Task: estimate the r2SCAN and HSE06 result for SrCu4TiO(PO4)4 (space group No. 90).
Answer: highest longitudinal piezoelectric constant e 0.00 C m⁻², largest longitudinal piezoelectric charge coefficient 0.0 pC/N, maximum shear piezoelectric response d_shear 8.6 pC/N, magnitude of the hydrostatic piezoelectric coefficient d_h 0.0 pC/N, piezoelectric voltage constant g_33 maximized over crystal orientation 0.0 mV m/N and maximum thickness-mode electromechanical coupling coefficient k_t² 0.0 %